Computed values

In2O3 in the amorphous state, O atom (bonded to 4 In; 3.23 Å from the defect) at interstitial H (charge +1; as a hydroxyl; nearest metals In at 2.5 Å, In at 2.6 Å, In at 2.7 Å, In at 2.8 Å and In at 3.0 Å) | HSE06 on r²SCAN geometries (remark: such values missed their lab check; a learned potential made the glass) | C_Q(¹⁷O) -3.40 MHz
amorphous indium gallium zinc oxide with an atomic ratio of In:Ga:Zn = 1:3:6, O atom (bonded to 1 In, 1 Ga and 2 Zn; 3.70 Å from the defect) at an O vacancy (charge +2; the missing O was bonded to 1 Ga and 2 Zn; nearest metals Zn at 2.3 Å, Zn at 2.4 Å, Zn at 2.9 Å, Ga at 3.0 Å and Ga at 3.1 Å) | r²SCAN (remark: such values missed their lab check; a learned potential made the glass; includes a lasting rearrangement of the glass; the sign means little, as η is near 1) | C_Q(¹⁷O) -1.97 MHz | EFG asymmetry parameter η 0.99
amorphous In-Zn oxide (In:Zn = 2:1), O atom (bonded to 3 In and 1 Zn at 2.10 to 2.27 Å), defect-free, quenched sample 6 | r²SCAN with semicore states (remark: such values missed their lab check; a learned potential made the glass) | C_Q(¹⁷O) 1.95 MHz
InGaZnO4 in the amorphous state, O atom (bonded to 1 In, 2 Ga and 1 Zn; 3.19 Å from the defect) at an O vacancy with one H 2.6 Å away (charge -1; as H on metal; the missing O was bonded to 1 In, 1 Ga and 1 Zn; the metals nearest to the vacant site are In at 1.5 Å, Ga at 1.6 Å, Ga at 2.6 Å, Ga at 3.5 Å and Ga at 3.6 Å) | r²SCAN (remark: such values missed their lab check; a learned potential made the glass; the structure isn't a minimum in HSE06; metals trap two of the electrons, and in HSE06 such forms are almost never as stable as charge +1) | C_Q(¹⁷O) -2.04 MHz | EFG asymmetry parameter η 0.52